First-principles data

bare (110)-oriented rutile GeO2 surface, etch step COF2(g) → COF (on 1 O) + F (on 1 Ge) (COF2 breaking its C-F bond), 1.07 nm² cell | r2SCAN+rVV10 (remark: sensitive to the slab's thickness) | outward supercell dipole with surface-bound products minus that of the starting surface: -0.24 e Å
non-crystalline In–Ga–Zn oxide with [In]:[Ga]:[Zn] = 1:1:2, H atom (neighbours Ga at 1.65 Å (which has 3 O), Zn at 1.87 Å (3 O); nearest O at 2.81 and 2.92 Å) at an O vacancy holding one H (charge +1; as H on metal; the missing O was bonded to 1 Ga and 2 Zn; nearest metals Ga at 1.9 Å, Zn at 1.9 Å, Zn at 2.5 Å, Ga at 3.3 Å and Zn at 3.4 Å) | HSE06 on r2SCAN geometries (remark: such values missed their lab check, which had only other elements; a learned potential made the glass) | ²H QCC (C_Q): 0.066 MHz | electric-field-gradient (EFG) asymmetry η: 0.23
non-crystalline In–Ga–Zn oxide with [In]:[Ga]:[Zn] = 2:1:3, O atom (bonded to 2 In and 2 Zn at 1.91 to 2.19 Å), defect-free, quenched sample 5 | HSE06 on r2SCAN geometries (remark: such values missed their lab check; a learned potential made the glass) | C_Q(¹⁷O): -3.01 MHz
amorphous Ga-Zn oxide (Ga:Zn = 2:1), Ga atom (bonded to 5 O; to 4 O without the defect; 2.34 Å from the defect) at an O vacancy (charge +2; the missing O was bonded to 2 Ga and 1 Zn; nearest metals Ga at 2.3 Å, Ga at 2.5 Å, Ga at 2.6 Å, Zn at 3.1 Å and Ga at 3.4 Å) | HSE06 on r2SCAN geometries (remark: such values missed their lab check; a learned potential made the glass) | NQCC C_Q for Ga-71: -25.4 MHz
(Zn, Sb) co-doped rutile TiO2 with 4 Zn and 8 Sb on Ti sites in 12 formula units, lowest arrangement found, stress-free, space group P42/mnm | GGA-PBEsol (remark: not checked against measurements) | wavenumber of the lowest-lying optic mode at the Brillouin-zone centre (36-atom cell, no LO–TO splitting): 86 cm-1 | frequency of the highest zone-center optical mode (36 atoms per cell, no LO/TO splitting): 755 cm-1
amorphous phase of Ru48Si12N40, melt-quenched | GGA-PBEsol (remark: some light atoms bonded to each other; not fully relaxed; a learned potential made the glass) | mass-to-volume ratio m/V: 7.87 g/cc
Ge, silver at a substitutional site, at the measured lattice, charge -2, spin 1/2, about Cs symmetry, nucleus: Ge with 4 Ge at 2.45 to 2.46 Å, 6.09 Å from the atom with the most spin, mean of 2 alike | PBEsol on HSE06 geometries (remark: probably depends on the cell's size; sensitive to the k-mesh) | spin density integrated over the atom's Voronoi cell: 0.031 electrons
trigonal W2C in P-31m, trigonal, N bound to the W vacancy, N next to 5 W and 2 C | r²SCAN | Bader charge on N: -1.45 e | nitrogen atomic volume V from Bader partitioning: 9.5 Å³
hydroxylated (111) surface of MgO bearing 13.1 bridging OH groups per nm², following replacement of 6.6 of these groups per nm² with bromine, removal of one surface atom as MgBr2(g), 0.92 nm² cell | RPBE//r2SCAN+rVV10 (remark: not checked against measurements; a rebuilt layer, which a real surface needn't reach; an upper bound) | energy required for removal at the least strongly held site found, any ligands being taken from the surface: 0.90 eV
AlN, vacancy–zinc defect pair (V_{Al}–Zn_{Al}), charge 0, spin 1, about Cs symmetry, nucleus: Al with 4 N at 1.84 to 1.89 Å, 1.89 Å from the atom with the most spin, mean of 2 alike | r2SCAN on HSE06 geometries (remark: the ground state is unsure; may be spin-contaminated; the isotropic part lacks core polarization) | isotropic ²⁷Al HFCC: -14.6 MHz | ²⁷Al anisotropic hyperfine constant b (A∥ = a + 2b): 0.49 MHz
an extra F atom in amorphous Ti47N33O20, mean over cells, without zero-point energy | r²SCAN (remark: not checked against measurements; a site's energy may be too low, if the glass itself settled; a most stable site has a host atom moved to another place, and a lower one may have been missed; the glass itself settled at a site, which makes this unsure; a cell of the glass isn't fully settled; a learned potential made the glass) | solution energy E_sol at the lowest-energy site (per atom, referenced to F2 gas): -5.02 eV
amorphous In-Ga-Zn oxide (In:Ga:Zn = 10:1:1), In atom (bonded to 5 O; 2.89 Å from the defect) at interstitial H (charge -1; as H on metal; nearest metals Ga at 1.6 Å, In at 2.9 Å, In at 3.1 Å, Zn at 3.2 Å and In at 3.3 Å) | HSE06 on r2SCAN geometries (remark: such values missed their lab check, which had only other elements; a learned potential made the glass; the structure isn't a minimum in HSE06; usually not the lowest form at this charge) | QCC C_Q for In-115: 303 MHz
Fe_5/NiAl(110) (clean surface), unreacted with the surface | r2SCAN+rVV10 (remark: this method missed its lab check) | E_upright/heaped − E_flat: 0.23 eV
non-crystalline In–Ga–Zn oxide with [In]:[Ga]:[Zn] = 5:1:6, Zn atom (bonded to 4 O; 2.69 Å from the defect) at interstitial H (charge +1; as a hydroxyl; nearest metals In at 2.6 Å, In at 2.6 Å, Zn at 2.7 Å, Zn at 2.7 Å and In at 3.0 Å) | HSE06 on r2SCAN geometries (remark: such values missed their lab check; a learned potential made the glass; the sign means little, as η is near 1) | ⁶⁷Zn quadrupole coupling constant (C_Q): -13.1 MHz
the gas-phase ligand exchange SnH3(CH3) + SiH4 → SnH4 + SiH3CH3 | ωB97M-V//ωB97X-D3(BJ) (remark: not checked against measurements) | H(TS) − H(separated reactants) at 298 K on the singlet (S = 0) surface: 270.1 kJ mol⁻¹
amorphous In-Ga mixed oxide with a molar In-to-Ga ratio of 1:2, nearest metal to an H on metal at an O vacancy holding one H (charge +1) | LAK ΔSCF on r2SCAN geometries (remark: not checked against measurements; a learned potential made the glass; some sites aren't minima in HSE06; some sites include a lasting rearrangement of the glass) | Ga 2p binding energy shift scatter (1σ, 21 sites where the selected atom is Ga): 0.24 eV
β-ZrF4(100) carrying one extra ZrF4 formula unit, reaction Zr(dmae)* + F* + Hdmae(g) → Zr(dmae)2* + HF(g) (dmae = 2-dimethylaminoethoxide) at the added Zr atom (originally bonded to 6 F), 1.54 nm² cell | rev-vdW-DF2//r2SCAN+rVV10 (remark: not checked against measurements) | ΔE_rxn for the ligand-uptake step: -0.38 eV
fluorinated β-Ga2O3(010), with 11.6 F per nm², reaction Ga* + 3 F* + 3 Hacnac(g) → Ga vacancy + Ga(acnac)3(g) + 3 HF(g) (acnac = 4-iminopent-2-en-2-olate) at a top Ga atom (originally bonded to 3 F and 2 O), 1.37 nm² cell | HSE06-D3(BJ)//r2SCAN+rVV10 (remark: r2SCAN+rVV10 missed its lab check on which materials etch; the surface is metastable, as it has a lower form) | ΔE_overall per atom removed: 3.60 eV
alpha-quartz SiO2, sulfur–germanium defect pair (S_{O}–Ge_{Si}), in its lowest form at each charge | DD-r2SCAN (remark: not checked against measurements) | Ω_rel at q = 0: 25.1 Å³ | dE_f/dε for biaxial strain in the (001) plane, tension positive, q = 0: -106 meV/% | minimum ∂E_form/∂ε over orientations, uniaxial tension along [100] with lateral relaxation, charge state 0: -74 meV/% | strain derivative of the defect formation energy for uniaxial stress along [100] (tensile strain positive), charge state 0, maximum over defect orientations: -28 meV/%
the gas-phase abstraction Ti(CH3)Cl3 + SiCl3 → Ti(CH3)Cl2 + SiCl4 | r2SCAN-D4//ωB97X-D3(BJ) (remark: the same calculation in ωB97M-V missed its lab check on activation energies) | 298 K activation enthalpy for the doublet channel measured from the separated-reactant asymptote: 5.0 kJ mol⁻¹
W(110) with half a monolayer of O adsorbed at three-fold hollows in a (2×1) pattern, adsorbed product of the step H2 → H* + H* (H2 dissociates at a bond to H), coverage 0.88 per nm² | r2SCAN on r2SCAN+rVV10 geometries (remark: the product may have lower forms) | work function with the adsorbate present: 5.23 eV
Be-doped polar orthorhombic ZrO2 (Pca2₁) with Be on 3.12% of cation sites and charge-compensating vacancies on 1.56% of O sites, clamped to the polar phase's (111) plane at 0% biaxial strain, in its own lowest orientation, one quasi-random Zr31BeO63 cell | r²SCAN (remark: not checked against measurements) | pseudocubic short-axis length: 5.079 Å | pseudocubic lattice parameter bpc, with apc ≤ bpc ≤ cpc: 5.086 Å | largest pseudocubic lattice parameter: 5.291 Å
Ag_5 cluster on monolayer MoSe2, lowest form found, unreacted with the surface | rev-vdW-DF2 (remark: the same calculation in r2SCAN+rVV10 missed its lab check) | energy gain per atom on clustering of isolated adatoms (positive if clustering is favorable): 0.89 eV | detachment energy of one atom to an isolated adatom: 1.17 eV | E_f/atom, referenced to the bulk metal: 1.18 eV | average binding energy per atom of the supported cluster, free-atom reference (positive = bound): 1.58 eV | binding energy relative to separate adsorbed clusters of 3 and 2 atoms (positive if bound): 1.38 eV
Ge vacancy near the SiO2/Si0.5Ge0.5(001) interface (Si0.5Ge0.5 strained to Si), 9.1 Å into the Si0.5Ge0.5 from interface 2, at a site bonded to 2 Ge + 2 Si | TASK (remark: one site in one model; one charge is only metastable; the same calculation in HSE06 missed its lab check) | +1/0 CTL relative to the Si0.5Ge0.5 VBM: -0.53 eV | -3/-4 CTL relative to the Si0.5Ge0.5 VBM: 1.32 eV
adsorbed Cl atom on the Al-terminated Al3Ti(110) surface precovered with 10.7 C atoms/nm², 1.4 nm² cell | optB88-vdW//rev-vdW-DF2 (remark: the same calculation in rev-vdW-DF2 missed its lab check on clean surfaces; the surface itself rearranges; the layer rearranges into a lower form than its reference; the layer has a lower arrangement that the search missed; may include a further rebuilding of the surface) | adsorption energy E_ads (negative = bound): -4.76 eV
the reaction CH2C(C)NH2* → CHC(C)NH2* + H* on Co/Si-terminated CoSi2(110) | harmonic transition-state theory on optB88-vdW//rev-vdW-DF2 (remark: the same calculation in rev-vdW-DF2 missed its lab check on barriers) | log10(k1/s⁻¹), forward step, T = 200 °C: 9.9 | log10(k1/s⁻¹), forward step, T = 300 °C: 10.6 | log10(k1/s⁻¹), forward step, T = 400 °C: 11.2 | log10 of the site-normalized backward rate constant in s⁻¹ at unit coverages, 300 °C: 9.6
GaP, B_{i} migration, path: the lowest for long-range travel, charge -1 | HSE06 (remark: a rival form or path lies close; not checked against measurements) | migration volume (positive if pressure raises the barrier): 3.5 Å³ | dE_m/dε for in-plane biaxial strain, (001) plane (ε > 0 in tension, min. over orientations): -118 meV/% | highest slope of migration energy vs. tensile biaxial strain in the (001) plane among hop orientations: 104 meV/% | minimum strain derivative of the migration barrier over orientations, uniaxial stress along [110] (tensile strain positive): -96 meV/% | largest (most positive) strain coefficient of the migration energy among orientations, under uniaxial tension along [110]: 57 meV/%
orthorhombic TiSi2 in Cmcm, orthorhombic, solute Ge atoms, rich limits set by the pure elements or spontaneous vacancies, ignoring other compounds | PBEsol on r2SCAN geometries (remark: not checked against measurements) | equilibrium interstitial diffusion activation energy Q in the Ti-rich limit, measured from its lowest-energy site: 6.69 eV | equilibrium interstitial diffusion activation energy Q in the Si-rich limit, measured from its lowest-energy site: 5.69 eV
amorphous InGaZnO4 with 6.9 OH per nm², band of the Al-O stretch of OH bonded to Al and In (mixed with the Al-O stretch of O bonded to Al and two Zn; one mode per cell) at the reacting site after the step O-H* + O-AlCl2* → (O)2AlCl* + HCl (earlier: AlCl3 monomer binds at O-H and loses Cl as HCl), 1.2 nm² cell | GGA-PBEsol (remark: one small patch, and a learned potential made the glass; other bonds also changed, which the equation doesn't show; the product may have lower forms) | ⟨d⟩ of the stretching bonds: 1.775 Å
non-crystalline In–Ga–Zn oxide with [In]:[Ga]:[Zn] = 2:3:1, O atom (bonded to 1 In and 2 Ga; to 2 In and 2 Ga without the defect; 2.19 Å from the defect) at an O vacancy holding two H (charge 0; as two H on metals; the missing O was bonded to 2 In and 2 Ga; nearest metals Ga at 2.2 Å, In at 2.3 Å, In at 2.4 Å, Ga at 2.5 Å and In at 3.4 Å) | LAK on r2SCAN geometries (remark: such values missed their lab check; a learned potential made the glass) | C_Q(¹⁷O): 5.38 MHz
cubic TaC in Fm-3m, cubic, in shear on (111) along [11-2], other stresses relaxed | r²SCAN (remark: not checked against measurements; approximate; only a few wavevectors were tested) | ideal strength (true stress, limited by phonon instability): 26.0 GPa | engineering shear strain at the onset of instability: 10.6 %
NO on Se's site in free-standing monolayer InSe | dielectric-dependent range-separated hybrid r2SCAN | maximum stable charge state: 1 e | smallest stable q (signed): -1 e